DFT results

With r²SCAN, we obtain for Zr₈N₃O₂ [C2/m] an a-axis length of 10.49 Å, a unit-cell parameter b of 6.534 Å, a lattice parameter c of 5.626 Å, a theoretical density of 6.923 g/cm^3, a nearest-neighbor distance averaged over all atoms of 2.265 Å and a conventional unit cell angle β of 90.72 degrees.